DFT results

CaEu₂Ag₂ (R3̄) was studied in BEEF-vdW, where its ΔH_f equals -0.29 eV/atom. the TiPd₃(0001) surface (P6₃/mmc) was studied in DFT-LDA, where its work function equals 5.29 eV. Within HSE06 hybrid DFT, Pb7Ti3O7I12 (P-3) is found to have a calculated smallest direct band-gap energy E_g,dir of 3.15 eV. Within r2SCAN meta-GGA, YHf₂ (P6/mmm) is found to have a mass density of 9.89 g cm⁻³, a formation energy ΔE_cp relative to the most competing phases of 205 meV per atom, an E_coh per atom of 5.41 eV/atom and a N(E_F) of 0.95 per eV per atom. Within r2SCAN, harmonic, Zr₄Ta₄N₁₁ (C2/m) is found to have a min ω_opt(Γ) (r2SCAN, < 0 if imaginary) of 101 cm-1, a highest Γ-point phonon frequency without LO-TO splitting (r2SCAN) of 842 cm-1, a lowest r2SCAN phonon frequency at zone-boundary points q = G/2 (negative if imaginary) of 57 cm-1, a wavenumber of the largest imaginary mode at the r²SCAN level (written as negative, 0 if absent) of 0 cm-1, a highest lattice vibrational frequency from the r2SCAN meta-GGA of 848 cm-1 and a centre of gravity of the r²SCAN vibrational density of states of 383 cm-1. Within r2SCANh, PdSn5Ge12O36 (C2) is found to have a calculated band gap of 2.99 eV. CdAl₄As₄S (R3m) was studied in r2SCAN meta-GGA, where its magnetization M equals 0.00 μB per atom. Within r2SCAN meta-GGA, Bi16AuZr15O56 (P1) is found to have an average volume per atom of 14.8 Å3/atom. Within r2SCAN meta-GGA, Ti₄Fe₃Co (R3̄m) is found to have an incompressibility of 143 GPa. Within DD-RSH-CAM with spin-orbit coupling, Na₂HgGeO₄ (C2/c) is found to have a calculated band gap of 4.23 eV. Within r2SCAN meta-GGA, HfTaB4 (Cmcm) is found to have a ΔH_f of -0.89 eV/atom. The (110) surface of ZrCuSb (F-43m) was studied in r2SCAN meta-GGA (remark: perhaps lowered by a distortion), where its surface formation energy equals 0.47 J m-2. Ge on As's site in BiAs3O6 (Pc) was studied in derived from HSE06, and from the study of a defect (r2SCAN+rVV10, against HSE06's band edges), where its energy separation between the dopant's acceptor level and the closer band edge equals 1.96 eV. Within r2SCAN+U, CoSiO₃ (R3̄) is found to have a shear modulus G of 98 GPa and an elastic modulus of 255 GPa. Within r2SCAN meta-GGA, the (116) surface of Cd2Pb3Bi (I41/amd) is found to have a surface formation energy of 0.34 J m-2. SrIn2As2 (P63/mmc) was studied in HSE06 hybrid DFT, where its calculated band gap equals 0.20 eV.